Formula  Symmetry  System  Method  Surface energy [J/m2]
SrCa2LaTe4  P2/m  (111) surface, ending in SrCa2LaTe4 over SrCa2LaTe4  r2SCAN+rVV10  0.5
Ta2FeB2  P4/mbm  (100) surface, ending in half a plane of Fe over B  r2SCAN  3.5
MnNdGeH  P4/nmm  (1 0 2) surface, MnH termination above Ge  r2SCAN  1.1
Zr10Si7  P-31m  (10-10) surface, 2 Si termination above 2 Zr  r2SCAN  1.9